Computed values

dissociative ionization of gaseous Hf(SH)4 by electron impact to give Hf(SH)3 + SH⁺ + 2 e⁻; r2SCAN-D4//ωB97X-D3(BJ) (remark: not checked against measurements); thermochemical threshold energy at 0 K 14.46 eV
gas-phase dissociative electron attachment e⁻ + PhOMe → Ph + OCH3⁻, parent molecule: anisole; PBE0-D3(BJ)//ωB97X-D3(BJ) (remark: not checked against measurements); thermochemical threshold energy at 0 K 2.78 eV
MoF4 + S⁻ channel of DEA to gaseous MoSF4; CCSD(T)//ωB97X-D3(BJ) (remark: not checked against measurements; some of this molecule's thresholds have a large triples correction); thermochemical threshold energy at 0 K 1.85 eV
electron-induced loss of a singly charged bromine cation from gas-phase CFCl2Br leaving neutral CFCl2 and 2 free electrons; CCSD(T)//ωB97X-D3(BJ); thermochemical threshold energy at 0 K 14.19 eV
gas-phase dissociative ionization e⁻ + MeOCH2CH2OMe → CH2OMe⁺ + CH2OMe + 2 e⁻, parent molecule: 1,2-dimethoxyethane; PBE0-D3(BJ)//ωB97X-D3(BJ); thermochemical threshold energy at 0 K 10.43 eV
gas-phase dissociative electron attachment e⁻ + SiCl2(NHtBu) → SiCl(NHtBu) + Cl⁻; B2GP-PLYP-D3(BJ)//ωB97X-D3(BJ) (remark: not checked against measurements); thermochemical threshold energy at 0 K -0.82 eV
SiH3 + Br⁻ channel of DEA to gaseous SiH3Br; ωB97M-V//ωB97X-D3(BJ) (remark: not checked against measurements); thermochemical threshold energy at 0 K 0.67 eV
CF2CN + F⁻ channel of DEA to gaseous CF3CN, parent molecule: trifluoroacetonitrile; B2GP-PLYP-D3(BJ)//ωB97X-D3(BJ) (remark: not checked against measurements); thermochemical threshold energy at 0 K 1.61 eV
InF2(CO) + F⁻ channel of DEA to gaseous InF3(CO); B2GP-PLYP-D3(BJ)//ωB97X-D3(BJ) (remark: not checked against measurements); thermochemical threshold energy at 0 K 1.22 eV
gas-phase ion-pair formation e⁻ + SbH2(SiMe3) → SbH2⁻ + SiMe3⁺ + e⁻; PBE0-D3(BJ)//ωB97X-D3(BJ) (remark: not checked against measurements); thermochemical threshold energy at 0 K 7.52 eV
the gas-phase dissociative electron attachment e⁻ + Rh(allyl)(CO) → Rh(allyl)⁻ + CO; r2SCAN-D4//ωB97X-D3(BJ) (remark: not checked against measurements); thermochemical threshold energy at 0 K 1.98 eV
the gas-phase dissociative ionization e⁻ + Hf(OMe)4 → Hf(OMe)3⁺ + OCH3 + 2 e⁻; r2SCAN-D4//ωB97X-D3(BJ) (remark: not checked against measurements); thermochemical threshold energy at 0 K 10.84 eV
gas-phase dissociative electron attachment e⁻ + TeMe(NHMe) → TeMe + NHMe⁻; r2SCAN-D4//ωB97X-D3(BJ) (remark: not checked against measurements); thermochemical threshold energy at 0 K 1.48 eV
gas-phase EI fragmentation pathway SiF3(O2CH) + e⁻ → [SiF3]⁺ + O2CH + 2e⁻; PBE0-D3(BJ)//ωB97X-D3(BJ) (remark: not checked against measurements); thermochemical threshold energy at 0 K 14.36 eV
gas-phase dissociative electron attachment e⁻ + iPrCpH → iPrCp + H⁻, parent molecule: 1-isopropylcyclopentadiene; PBE0-D3(BJ)//ωB97X-D3(BJ) (remark: not checked against measurements); thermochemical threshold energy at 0 K 2.69 eV
gas-phase dissociative electron attachment e⁻ + LaEtCl2 → LaEtCl⁻ (rearranged) + Cl; r2SCAN-D4//ωB97X-D3(BJ) (remark: not checked against measurements); thermochemical threshold energy at 0 K 4.49 eV
gas-phase electron-impact dissociative ionization e + NbFCl3 → NbCl3⁺ + F + 2e; PBE0-D3(BJ)//ωB97X-D3(BJ) (remark: not checked against measurements); thermochemical threshold energy at 0 K 13.49 eV
H-loss channel forming CH3CF2⁻ in DEA to gaseous CH3CHF2, parent molecule: 1,1-difluoroethane; ωB97M-V//ωB97X-D3(BJ) (remark: not checked against measurements); thermochemical threshold energy at 0 K 3.51 eV
gas-phase ion-pair formation e⁻ + Ti(NMe2)(OH) → Ti(OH)⁺ + NMe2⁻ + e⁻; ωB97M-V//ωB97X-D3(BJ) (remark: not checked against measurements; unsure, as CCSD(T) disagrees); thermochemical threshold energy at 0 K 9.42 eV
the gas-phase ion-pair formation e⁻ + Ru(allyl)(CO) → Ru(CO)⁺ + allyl⁻ + e⁻; r2SCAN-D4//ωB97X-D3(BJ) (remark: not checked against measurements); thermochemical threshold energy at 0 K 10.24 eV
gas-phase dissociative electron attachment e⁻ + ZrCpMe2 → ZrMe2 + Cp⁻; r2SCAN-D4//ωB97X-D3(BJ) (remark: not checked against measurements; a ground state's spin is unsure); thermochemical threshold energy at 0 K 2.61 eV
gas-phase dissociative ionization e⁻ + GeH2(NCMe) → GeH2 + MeCN⁺ + 2 e⁻, NCMe: acetonitrile; r2SCAN-D4//ωB97X-D3(BJ) (remark: not checked against measurements); thermochemical threshold energy at 0 K 12.50 eV
gas-phase dissociative electron attachment e⁻ + SiMe(OMe)2 → SiMe(OMe)⁻ + OCH3; r2SCAN-D4//ωB97X-D3(BJ) (remark: not checked against measurements); thermochemical threshold energy at 0 K 3.09 eV
dissociative electron attachment to gas-phase Co(CO)(NO)(PF3) forming PF3⁻ and Co(CO)(NO); B2GP-PLYP-D3(BJ)//ωB97X-D3(BJ) (remark: not checked against measurements); thermochemical threshold energy at 0 K 1.67 eV